| Crystal | Space group | Theory | Remark | Total magnetic moment per atom [μ_B/atom] |
|---|---|---|---|---|
| Co47BeSi23B | Pm | DFT-r2SCAN | the magnetic order is undecided | 0.48 |
| orthorhombic ULiO3Cl | Imma | r2SCAN+rVV10 | - | 0.00 |
| cubic NbSe (niobium monoselenide) | P-43m | DFT-r2SCAN | - | 0.00 |
| tetragonal Hf2ScNa2As3S2 | I4/mmm | r2SCAN+rVV10 | - | 0.00 |